AlLiScSn in Pmmm / HSE06 hybrid DFT / bulk elastic modulus 66 GPa